Simulation summary

When an F atom (bonded to Al and Ru of the surface; one of 2 alike) of reacted NF3 (split into N (on Al and Ru) and 3 × F (on Al and Ru)) on bare (110) face of RuAl (at a coverage of 1.00/nm²) is calculated with r²SCAN ΔSCF on r²SCAN+rVV10 geometries (remark: not checked against measurements; other products may be lower), the chemical shift of the fluorine 1s binding energy relative to fluorine bonded to nitrogen in NF$_{3}$ vapour, corrected by adding the work function of the adsorbate-free surface is -5.99 eV, the initial-state term of ΔE$_{B}$(F 1s) relative to F attached to N in NF$_{3}$ gas, after adding the work function Φ of the adsorbate-free surface is -2.52 eV and the final-state contribution to the F 1s core-level shift relative to F bonded to N in gas-phase NF$_{3}$, with the work function of the adsorbate-free surface added is -3.47 eV.

We ran DFT (r2SCAN) on one La interstitial in FSG (SiOF) with 7% F (charge state q = 0, lowest-energy site per supercell, averaged over supercells) (remark: the glass is a bond-switching model) and found that its electrons lost by La according to Bader charge analysis is 1.97 e and its net magnetic moment (spin) is 1 μ_B.

We ran r²SCAN+rVV10 on bis(ethylcyclopentadienyl)ruthenium adsorbed on a full inhibitor layer of acetic acid (bound by AcOH + OH* → C2H3O2* + H2O; 5.4 per nm²) on amorphous Al$_{2}$O$_{3}$ with 7.2 OH/nm² (simulation cell cross-section 1.11 nm²) (remark: crowded by its periodic images; one patch of a glass that a learned potential made; the reference layer relaxed to a lower form; the slab has a lower form) and found that its nearest-neighbour distance from the molecule's H to inhibitor O is 2.27 Å, its vertical distance of the precursor's Ru above the undisturbed layer's highest heavy atom is 2.3 Å and its net charge of the adsorbed molecule by Bader charge analysis is 0.01 e.

We ran ωB97M-V/SMD//B3LYP-D4 on the aqueous cleavage of the Si-O bond of Si(CH3)2(OH)-OSi(OH)3 (a cluster model of a low-k organosilicate) by H3PO4 (3 further explicit waters, etchant at 1 mol/L, direct path with no adduct) (remark: this method missed its lab check) and found that its electronic energy of the transition state relative to the separated reactants (Si-O forms, Si-O breaks and 2 H transfers) is 32.3 kJ/mol and its ΔE$_{elec}$ of the product complex vs. separated reactants is -59.5 kJ mol⁻¹.

When the gas-phase dissociative electron attachment e⁻ + OsOF2 → OsF2 + O⁻ is calculated with CCSD(T)//ωB97X-D3(BJ) (remark: not checked against measurements; some of this molecule's thresholds have a large triples correction), the minimum energy thermochemically required for the reaction at 0 K is 4.24 eV.

We ran r²SCAN-D4/SMD//B3LYP-D4 on the aqueous reaction SiF(NH2)2(N(SiH3)2) + H3PO4 → SiF(NH2)2(OP(O)(OH)2) + SiH3(NHSiH3) (solutes in molecular (undissociated) form, 1 M in pure water, implicit solvation only) (remark: checked against only a few measurements) and found that its Δ$_{r}$G(25 °C) is -48.0 kJ mol⁻¹.

We ran PBEsol with a finer k-mesh on r²SCAN+rVV10 geometries on the W/o-Hf$_{0.5}$Zr$_{0.5}$O$_{2}$/W stack in short circuit ((001)-oriented Pca2_1 film, (110)-oriented metal) (ordered-alloy slab of 8 cation planes, bcc W strained to fit the slab, abrupt single-domain approximation, all terminating cations at the upper interface exchanged for Y with 1/2 O taken out there for each, upward polarization with respect to cubic fluorite) (remark: the same calculation in HSE06 missed its lab check) and found that its n-type Schottky barrier with polarisation pointing away from the interface is 1.22 eV, its conduction-band offset from the electrode Fermi level (P toward the interface) is 0.85 eV, its hole barrier Φ$_{h}$ at the interface with negative bound polarization charge is 2.79 eV and its hole barrier height for polarization directed toward the interface is 3.17 eV.

We ran scalar-relativistic r²SCAN on a free pair of neutral fluorine and platinum atoms (platinum projectile, fluorine target at rest, energies in the laboratory system, classical scattering by the repulsive branch of the lowest state identified) (remark: not checked against measurements) and found that its S$_{n}$ at 1127 eV is 564 eV Å², its S$_{n}$ at 3381 eV is 1050 eV Å², its S$_{n}$ at 11268 eV is 1850 eV Å² and its S$_{n}$ at 33805 eV is 2750 eV Å².

When SiH$_{2}$Cl$_{2}$ on Si(100)-(2×1) with each dimer atom capped by a single Cl (molecular adsorbate, areal density 0.85 nm⁻²) is calculated with r²SCAN+rVV10, the adsorbate net charge from Bader analysis is 0.00 e and the adsorption-induced vacuum level shift is 0.06 eV.

When B on Ga's site next to a vacancy of N in wurtzite GaN (P63mc) (charge +3, atom: N with 1 B at 1.52 Å and 3 Ga at 2.03 to 2.06 Å, 1.5 Å from the defect) is calculated with HSE06 ΔSCF on r²SCAN geometries (remark: such values missed their lab check), the N 1s binding energy shift with respect to the pristine bulk is 1.60 eV.

When the point defect As$_{\mathrm{Y}}$ in cubic yttria (substitutional 8a site bonded to 6 O, mean bond length at the site 2.28 Å, atoms exchanged with the pure elemental phases) is calculated with r²SCAN with HSE06 band edges (remark: not checked against measurements), the defect formation energy at mid-gap is 7.70 eV and the favoured charge state with the Fermi energy at the middle of the band gap is 0.00 e.

We ran RPBE//r²SCAN+rVV10 on Ir(111), with a quarter layer of O in fcc hollows (2×2), after adsorbing 11.8 Cl per nm² (1.02 nm² cell) (remark: a rebuilt layer, which a real surface needn't reach; r2SCAN+rVV10 missed its lab check on level shifts; r2SCAN+rVV10's magnetism here may be an artefact) and found that its work function is 6.63 eV and its Φ(modified) − Φ(unmodified) is 1.20 eV.

When the point defect C$_{\mathrm{i}}$ in ordered Ga$_{0.125}$Al$_{0.875}$N (Cm, no. 8) (alloy with an ordered atomic arrangement) is calculated with DD-RSH-CAM, the nearest-neighbor C-N distance (charge state +4) is 1.36 Å, the nearest-neighbor C-N distance (charge state +2) is 1.16 Å, the nearest-neighbor C-N distance (charge state +1) is 1.23 Å, the nearest-neighbor C-N distance (charge state 0) is 1.31 Å, the nearest-neighbor C-N distance (charge state -1) is 1.40 Å and the nearest-neighbor C-N distance (charge state -2) is 1.49 Å.

We ran RPBE on r²SCAN+rVV10 geometries on isolated Sc atom on a suspended pristine 1T-ZrS$_{2}$ monolayer (remark: the same calculation in r2SCAN+rVV10 missed its lab check; may not be converged) and found that its −ΔE$_{ads}$ at the most stable site, relative to the free atom is 4.41 eV and its transition-state energy for penetration relative to the free atom is -1.88 eV.

We ran hybrid DFT (HSE06) on wurtzite Al$_{0.67}$Sc$_{0.33}$N with 16.7% Y on the cation sublattice (cell and ions relaxed to zero stress, single Al$_{24}$Sc$_{16}$Y$_{8}$N$_{48}$ SQS cell) and found that its static dielectric constant perpendicular to c at fixed strain is 10.34 and its static dielectric constant along c at fixed strain is 15.62.

We ran r²SCAN-D4/SMD//B3LYP-D4 on the aqueous cleavage of the Si-N bond of Si(NHSiH3)F2-NHSiH3 (a cluster model of silicon nitride) by water (helped by H3PO4) (3 further explicit waters, etchant at 1 mol/L, associative path) (remark: this method missed its lab check) and found that its Gibbs energy change ΔG for forming the prereaction complex from the separated reactants at 25 °C is 22.1 kJ mol⁻¹, its ΔG of TS1 for Si-O bond formation at 25 °C with respect to the separate reactants is 29.6 kJ mol⁻¹, its G(first intermediate, adduct) − G(separated reactants) at 25 °C is 19.8 kJ mol⁻¹, its ΔG(separated reactants → TS2) at 25 °C with 2 H transfers in TS2 is 19.4 kJ mol⁻¹, its ΔG of the second intermediate vs. separated reactants (adduct, 25 °C) is -1.7 kJ mol⁻¹ and its ΔG‡ for H transfer via TS3 measured from the separated reactants at 25 °C is 26.6 kJ mol⁻¹.

We ran LC-ωPBE-D3(BJ)/SMD//B3LYP-D4 on aqueous-phase silicon–nitrogen bond hydrolysis assisted by H$_{2}$SO$_{4}$ in silicon nitride modeled as the SiF$_{3}$-NHSiH$_{3}$ cluster (3 additional explicit water molecules, 1 M preassociated etchant, associative pathway) (remark: this method missed its lab check; the change with temperature is unreliable; rough, as its top isn't a saddle; ωB97M-V's Si-N barriers are far below those from measured etch rates) and found that its log₁₀(k$_{TST}$/s⁻¹) per bond (80 °C, [preassociated etchant] = 1 M) is 4.7 and its log₁₀(k$_{TST}$/s⁻¹) per bond (160 °C, [preassociated etchant] = 1 M) is 4.6.

We ran transition-state theory on r²SCAN+rVV10 on the reaction O-H* + MoO2Cl2 → O-MoO2Cl* + HCl at a full inhibitor layer of 2,2,6,6-tetramethyl-3,5-heptanedione (enol) (bound by Hthd + OH* → C11H19O2* + H2O; 1.4 per nm²) on amorphous SiO$_{2}$ with 4.1 OH/nm² (lateral cell area 1.45 nm², under 10 Pa of gas) (remark: not checked against measurements; one patch of a glass that a learned potential made; the reference layer relaxed to a lower form; the slab has a lower form; with estimated vibrations) and found that its log10 of the net turnover frequency in s⁻¹ at 250 °C, neglecting competing reactions is -2.0, its log10 of the net turnover frequency in s⁻¹ at 400 °C, neglecting competing reactions is -1.6 and its log10 of the net turnover frequency in s⁻¹ at 550 °C, neglecting competing reactions is -1.4.

We ran r²SCAN+rVV10//rev-vdW-DF2 on surface decomposition of SiBr$_{2}$I$_{2}$* to SiBrI$_{2}$* + Br* on the Si termination of tetragonal-phase WSi$_{2}$(112) (remark: the same calculation in rev-vdW-DF2 missed its lab check) and found that its apparent activation barrier, referenced to the gas-phase reactant is -0.89 eV.

When the point defect C$_{\mathrm{i}}$ in 4H-silicon carbide (4H polytype, charge +1, spin 1/2, about C1 symmetry, nucleus: Si with 4 C at 1.83 to 1.88 Å, 2.58 Å from the atom with the most spin, mean of 2 alike) is calculated with r²SCAN on HSE06 geometries (remark: the isotropic part lacks core polarization), the ²⁹Si isotropic hf coupling (A$_{xx}$ + A$_{yy}$ + A$_{zz}$)/3 is -78.4 MHz and the silicon-29 dipolar hyperfine coupling constant (A∥ − A$_{iso}$)/2 is -6.77 MHz.

We ran r²SCAN+rVV10 on barium-doped HfO$_{2}$, monoclinic P21/c polymorph, 9.38% cation-site substitution, 4.69% of O sites vacant as compensation (cell and ions relaxed to zero stress, single Hf$_{29}$Ba$_{3}$O$_{61}$ SQS cell) and found that its mean Bader net atomic charge on barium is 1.54 e, its mean Bader net atomic charge on hafnium is 2.70 e and its mean Bader net atomic charge on oxygen is -1.36 e.

We ran RPBE//rev-vdW-DF2 on the transfer of one hydrogen atom from NH$_{3}$* to the surface, leaving NH$_{2}$*, on Ru(0001) initially covered with 1.9 EtCp groups/nm² (cell cross-section 1.59 nm^2) and found that its activation energy from the adsorbed reactant is 1.21 eV, its E$_{a}$ of the reverse step, with the products adsorbed apart as the reference is 1.37 eV and its apparent activation barrier, referenced to the gas-phase reactant is 1.05 eV.

When the aqueous oxidation of the Si-H bond of SiH-H on an edge of a ten-atom cage cut from silicon and capped with H, as on a (100) face (a cluster model of silicon) by H2O2 (reactants plus 3 explicit H2O, etchant conc. 1 M, multistep oxidative route) is calculated with ωB97M-V/C-PCM//B3LYP-D4 (remark: this method missed its lab check; in ωB97M-V/SMD it lies below a neighboring minimum, so is no barrier from that side), the ΔG(separated reactants → TS1) for Si-O formation with 2 H transfers at 25 °C is 109.5 kJ mol⁻¹.

When an O atom (bonded to 1 In, 1 Ga and 1 Zn; 3.24 Å from the defect) at an O vacancy (charge +2; the missing O was bonded to 4 In; nearest metals In at 2.4 Å, In at 2.6 Å, In at 2.6 Å, In at 2.7 Å and Ga at 3.8 Å) in amorphous oxide with a metal composition of In:Ga:Zn = 3:2:1 is calculated with HSE06 on r²SCAN geometries (remark: such values missed their lab check; a learned potential made the glass), the C_Q(¹⁷O) is 4.39 MHz.

We ran a collision-limit estimate on r²SCAN-D4//PBE0-D3(BJ) on the gas-phase reaction Ge(OH)2 → Ge(OH) + OH (remark: not checked against measurements) and found that its log10 of an upper bound on the high-pressure rate constant in s⁻¹ at 200 °C is -30.5, its log10 of an upper bound on the high-pressure rate constant in s⁻¹ at 300 °C is -22.1 and its log10 of an upper bound on the high-pressure rate constant in s⁻¹ at 400 °C is -16.2.

We ran RPBE on cobalt disilicide (Fm-3m, no. 225) (fluorite structure, [100] tension superimposed on a constant hydrostatic tension of 2 GPa, other stress components relaxed, stress and strain relative to the hydrostatic state) (remark: not checked against measurements; in r2SCAN an instability sets in before the peak) and found that its theoretical tensile strength, taken at the first true-stress peak is 32.9 GPa and its engineering strain at the peak of the tensile stress–strain curve is 55 %.

We ran DFT (r2SCAN) on Ru diffusing by the vacancy mechanism in titanium mononitride (Fm-3m, no. 225) (substitutional on the N site, paired with V_N) and found that its ruthenium Bader net charge in the minimum-energy state is -1.43 e, its magnetic moment of Ru in the lowest-energy state is 0.0 μ_B, its defect-induced volume change upon relaxation, lowest-energy state is 13.7 Å3 and its d$_{min}$(Ru-Ti) in the lowest-energy configuration is 2.25 Å.

When Li4RhH4 (I4/m) (r2SCAN structure) is calculated with r²SCAN with spin–orbit coupling + Boltzmann transport with a constant mean free path (remark: the same calculation in r2SCAN missed its lab check), the n$_{H}$(295 K) from the magnitude of the mean Hall coefficient is 1.87 ×10²² cm⁻³ and the Hall mobility per nanometre of carrier mean free path (T = 295 K) is 1.63 cm2/V·s.

When the reaction MoCp(CO)2(NO)* → Mo(CO)2(NO)* + (Cp)* on Mo(321) precovered with 1.8 (Cp) per nm² (1.67 nm² cell) is calculated with harmonic transition-state theory on r²SCAN+rVV10//rev-vdW-DF2 (remark: the same calculation in rev-vdW-DF2 missed its lab check on clean surfaces' barriers; the barrier may be far too high, as the path may not begin at the reactant's lowest pose; may be too fast, as any rise to the separated fragments isn't counted), the base-10 logarithm of the reaction probability per incident gas molecule at 300 °C, if not blocked by the layer is 0.0.

When a vacuum-separated Hf$_{0.5}$Zr$_{0.5}$O$_{2}$ (001) slab containing 6 cation layers and constructed from the monoclinic structure (space group P21/c) (interleaved Hf and Zr planes, each face modified by 1 replacement(s) of one O with 2 Cl per 27 Å² cell) is calculated with r²SCAN+rVV10 (remark: not checked against measurements; the k-mesh can miss a band edge), the IE (higher-E$_{vac}$ face) is 8.43 eV, the ionisation energy on the lower-vacuum-level side is 8.02 eV, the electron affinity referenced to the higher of the slab's two vacuum levels is 4.54 eV, the electron affinity relative to the lower of the film's two vacuum levels is 4.13 eV and the calculated band gap (counting any surface states) is 3.89 eV.

When Ge on N's site in wurtzite AlN (P63mc) (charge +2, spin 3/2, about C3v symmetry, nucleus: N with 4 Al at 1.86 to 1.90 Å, 2.96 Å from the atom with the most spin, mean of 3 alike) is calculated with r²SCAN on HSE06 geometries (remark: in a test radical the isotropic part was over 25% off the all-electron value), the ¹⁴N isotropic hyperfine coupling constant is 6.74 MHz and the b(¹⁴N) in A∥ = a + 2b is 1.90 MHz.

When the gas-phase dissociation MoCl3(OtBu)⁺ → MoCl3⁺ + OtBu is calculated with ωB97M-V//ωB97X-D3(BJ) (remark: not checked against measurements), the ΔE$_{diss}$(0 K) is 4.64 eV.